* α-Ga2O3 in R-3c, Sb on Ga's site, neutral, 1e20 defects/cm³, 300 K, relaxation-time approximation: PBEsol (partly with r2SCAN force constants) + T-matrix and Boltzmann transport (remark: the same calculation in r2SCAN missed its lab check) frequency at which the cumulative κL reaches 50% of its total 2.4 THz, phonon mean free path (MFP) at which cumulative κ reaches 50% of the total 58 nm